First-principles data

1. Rb2CuBi (Cmcm): PBEsol elastic-constant Debye temperature T_D 110.8 K
2. SrMnCoAs2 (F222): PBEsol bulk modulus B 76 GPa
3. LiMgCuSn (F-43m): OFR2 average DOS within approximately ±0.2 eV of the Fermi level 0.166 states/eV per atom, ⟨v_F⟩ 8.057 10⁵ m/s
4. CaCu2Te2 (P-3m1): PBEsol harmonic average of the effective mass of holes over crystal directions 0.211 mₑ
5. Mg2Ni3In (R-3m): r2SCAN product of resistivity and electron mean free path along the c direction 10.52 10⁻¹⁶ Ω m²
6. Ca2CdH6 (Fm-3m): TM harmonic average of the effective mass of holes over crystal directions 0.229 mₑ
7. PtPdCoNi3 (R3m): PBEsol+DMFT largest persistent d-electron local moment in the paramagnet 1.491 μB, instantaneous d-shell moment (maximum over sites) 1.830 μB, mass enhancement m*/m 3.070
8. VCo3 (Pm-3m): r2SCAN average DOS within approximately ±0.4 eV of the Fermi level 0.795 states/eV per atom